Calculated properties

The etch step (*O)3Si(OH) + HF(g) + H2O(g) → (*O)3SiF + H2O(g) + H2O(g) (HF replacing OH, with H2O as the proton's relay) on noncrystalline SiO2 with a mixed termination of Me3SiO (2.1 per nm²) and OH (2.1 per nm²) (initial d(Si-O) = 1.60, 1.61, 1.62, 1.65 Å at the reacting Si, 1.62 Å bond broken, cell area 1.45 nm²) was studied in transition-state theory on rev-vdW-DF2//r2SCAN+rVV10 (remark: r2SCAN+rVV10 missed its lab check on barriers; one patch of a glass that a learned potential made; one site of one small amorphous model; the products lie above the transition state; this method's largest rise lies between other states), where its base-10 logarithm of the first-order rate constant in s⁻¹ for reaction of the adsorbed reactant at 25 °C equals -1.0, its base-10 logarithm of the first-order rate constant in s⁻¹ for reaction of the adsorbed reactant at 250 °C equals 4.2 and its base-10 logarithm of the first-order rate constant in s⁻¹ for reaction of the adsorbed reactant at 600 °C equals 6.9.
The reaction F* + H* → HF(g) (recombinative desorption) at neighbouring atoms of two dimers in one row (Ge-F and Ge-H) on 2×1-reconstructed Ge(001), otherwise H-terminated (2.56 nm² slab cell) was studied in transition-state theory on rev-vdW-DF2//r2SCAN+rVV10 (remark: r2SCAN+rVV10 missed its lab check on barriers; the products lie above the transition state), where its base-10 logarithm of the barrier-crossing rate constant in s⁻¹ at 300 °C equals -0.2, its base-10 logarithm of the barrier-crossing rate constant in s⁻¹ at 400 °C equals 1.8 and its base-10 logarithm of the barrier-crossing rate constant in s⁻¹ at 500 °C equals 3.3.